Calculated properties

Crystal  Space group  Method  Remark  Result
CsAuPSe$_{2}$S  C2/m  r2SCAN+rVV10  -  elastic constant (C11) 28.1 GPa; elastic constant (C12) 9.7 GPa; elastic constant (C13) 3.0 GPa; elastic constant (C22) 37.4 GPa; elastic constant (C23) 3.7 GPa; elastic constant (C33) 77.7 GPa
SeOF$_{2}$ (seleninyl difluoride)  Pca2$_{1}$  r2SCAN+rVV10  -  bulk over shear modulus 2.09; longitudinal sound speed 2.67 km/s; transverse sound speed 1.44 km/s; mean sound speed 1.61 km/s; Debye temperature 193 K; minimum lattice thermal conductivity 0.50 W/(m K)
CaAc2InN  P4/mmm  r2SCAN+rVV10  -  states at Fermi level with spin-orbit coupling 0.18 per eV per atom
ScFe4Sb12  Im-3  r2SCAN  -  states at the Fermi level 0.26 per eV per atom
C$_{22}$H$_{14}$Cl$_{2}$F$_{4}$N$_{6}$O$_{2}$Zn  C2  r2SCAN+rVV10  -  electrons per atom (filled shells, N 2p) 3.5; band centre from the valence band top (filled shells, N 2p) -5.05 eV; electrons per atom (filled shells, H 1s) 0.6; band centre from the valence band top (filled shells, H 1s) -6.32 eV; electrons per atom (filled shells, Cl 3p) 5.7; band centre from the valence band top (filled shells, Cl 3p) -1.43 eV
C$_{4}$H$_{2}$Cl$_{2}$N$_{4}$O$_{2}$  C2/c  r2SCAN+rVV10  -  energy above hull 369 meV/atom; cohesive energy 4.63 eV/atom; density 1.95 g/cm³
ScAgGe  P$\bar{6}$m2  HSE06  -  calculated band gap 0.00 eV
NaMgAsTe$_{3}$  P2$_{1}$/m  r2SCAN+rVV10  -  electrons per atom (filled shells, Te 5p) 4.7; band centre from the valence band top (filled shells, Te 5p) -1.91 eV
CaIrCuSi2  I-4m2  r2SCAN  -  absorption of a small sphere in water (400 to 700 nm) 29 μm²/μm³; absorption of a small sphere in water (700 to 1350 nm) 4.9 μm²/μm³
La11Pt4Ga9  Cmmm  r2SCAN  -  mean Bader basin volume (La) 23.4 Å³; mean Bader basin volume (Pt) 26.4 Å³; mean Bader basin volume (Ga) 27.2 Å³
CuMnVS$_{4}$  Imma  r2SCAN  metallic, and in good metals electrons carry most of the heat  bulk over shear modulus 2.29; longitudinal sound speed 5.97 km/s; transverse sound speed 3.14 km/s; mean sound speed 3.51 km/s; Debye temperature 405 K; minimum lattice thermal conductivity 1.0 W/(m K)
Ba2BiNbO6  C2/m  r2SCAN shifted to the HSE06 gap  -  refractive index at long wavelengths 2.26; electronic permittivity 5.10; refractive index at 589 nm 2.35; birefringence at long wavelengths 0.017; birefringence at 589 nm 0.013; Abbe number 17
CaAgMnCl$_{6}$  P$\bar{3}$1c  r2SCAN+U  -  magnetic moment 0.44 μB/atom
CaLa$_{2}$Ni$_{4}$Ga$_{2}$  C2/m  r2SCAN  metallic, and in good metals electrons carry most of the heat  bulk over shear modulus 3.35; longitudinal sound speed 4.14 km/s; transverse sound speed 1.91 km/s; mean sound speed 2.15 km/s; Debye temperature 239 K; minimum lattice thermal conductivity 0.62 W/(m K)
CaY$_{6}$S$_{8}$  Fm$\bar{3}$m  r2SCAN  -  bulk modulus 84 GPa
LaIr$_{3}$Zn$_{2}$  P6/mmm  r2SCAN  -  states at Fermi level with spin-orbit coupling 0.71 per eV per atom; cohesive energy with spin-orbit coupling 4.85 eV/atom